{"compound": "RbKGeBr4", "space_group": "#107", "method": "r²SCAN+rVV10", "heat of formation [eV per atom]": -1.37}
{"compound": "Mg6RhIn", "space_group": "R-3m", "method": "r2SCAN meta-GGA", "modulus of rigidity (G) [GPa]": 17.9, "tensile modulus [GPa]": 48.7, "lateral contraction ratio ν": 0.36, "ρ_calc [g/cc]": 3.90, "modulus of hydrostatic compression [GPa]": 58.5, "universal anisotropy factor AU": 27}
{"compound": "SrUTaO6", "space_group": "#163", "method": "r²SCAN+U", "splitting between the top valence band and the next same-spin band [eV]": 0.00, "energy offset to the valence-band maximum of the other spin channel [eV]": 1.33}
{"compound": "Cs2PtHgH6", "space_group": "P-3m1", "method": "r2SCAN meta-GGA", "magnitude of the H quadrupole coupling constant [MHz]": 0.089, "highest H NQR frequency [MHz]": 0.068}
{"compound": "Gd2Ge2O7", "space_group": "#2", "method": "r2SCAN meta-GGA", "stiffness coefficient c45 [GPa]": 3.6, "stiffness coefficient c46 [GPa]": 6.9, "stiffness coefficient c56 [GPa]": -4.4}
{"compound": "VS2F5", "space_group": "#1", "method": "r²SCAN+U+rVV10", "volume per atom [A^3/atom]": 15.9}
{"compound": "CrOF", "space_group": "#11", "method": "r²SCAN+U", "valence band effective density of states Nv at 300 K [per cm³]": 7.3e+20, "splitting between the top valence band and the next same-spin band [eV]": 0.11, "energy offset to the valence-band maximum of the other spin channel [eV]": 0.18}
{"compound": "aramayoite (Ag3BiSb2S6)", "method": "r2SCAN meta-GGA", "heat of formation [eV per atom]": -0.28}
{"compound": "Gd2(SO4)3", "space_group": "R-3c", "method": "r²SCAN shifted to the HSE06 gap", "direct absorption onset at α = 1 μm⁻¹ [eV]": 7.69, "calculated excess of the optical onset over the energy gap [eV]": 0.07, "direct absorption onset at α = 10 μm⁻¹ [eV]": 7.79, "coefficient of direct absorption for 589 nm light [per μm]": 0.00, "maximum theoretical PV efficiency for a 0.5-micrometer-thick absorber (direct absorption only) [%]": 0.0}
{"compound": "Sr2Ni3PtSb4", "space_group": "P-4m2", "method": "r2SCAN meta-GGA", "wavelength at the reflectance minimum [nm]": 460, "dip reflectance [%]": 35}
{"compound": "Pd3S", "space_group": "#82", "method": "r2SCAN meta-GGA", "average atomic basin volume of palladium from Bader analysis [Å³]": 15.4, "average atomic basin volume of sulfur from Bader analysis [Å³]": 13.8}
{"compound": "Ca2Cu2Zn", "space_group": "Immm", "method": "r2SCAN meta-GGA", "CIE L*": 87, "a*": -2, "CIE b*": 9, "chroma in the CIE L*a*b* colour space": 9}